Calculated properties

DFT-PBEsol gives chalcopyrite InLiTe₂ a shear modulus (VRH average) of 10.32 GPa, an E_VRH of 27.34 GPa, a C11 of 33.23 GPa, a C12 of 19.84 GPa, a C13 of 22.68 GPa and a C33 of 38.30 GPa.